DFT results

r²SCAN+rVV10//rev-vdW-DF2 run on reaction RuHCl(CO)3* + H* → RuCl(CO)3* + H2* on the Ru(0001) surface (remark: this method puts whole depositions too far uphill; a ligand is bound by another atom than usual) finished: reaction energy (each species adsorbed separately) = 0.16 eV
optB88-vdW//rev-vdW-DF2 run on the reaction Zn(N(CH3)2)(C2H5)* → Zn(C2H5)* + N(CH3)2* on Mo(110) (remark: this method puts whole depositions too far uphill) finished: reaction energy (each species adsorbed separately) = -0.41 eV
HSE06-D3(BJ)//r²SCAN+rVV10 run on amorphous SiO2 with 4.1 OH per nm², reaction O-H* + RuO4 → O-RuO3(OH)* at a full inhibitor layer of butylphosphonic acid (bound by BuPO3H2 + OH* → PC4H10O3* + H2O; 3.4 per nm²), less one molecule per cell,, 1.45 nm² cell (remark: not checked against measurements; one patch of a glass that a learned potential made; the slab has a lower form) finished: reaction energy (from the separated reactants to the adsorbed products) = 0.71 eV